Calculated properties

According to r²SCAN, Nb₅N₆ (P6₃/mcm, No. 193) has an average Bader charge of Nb of 1.94 e and an average Bader charge of N of -1.62 e.
At the r²SCAN+U+rVV10 level, TlPuTiCl6 (C2/c) shows a plutonium site moment of 4.79 μB and a titanium site moment of 1.49 μB.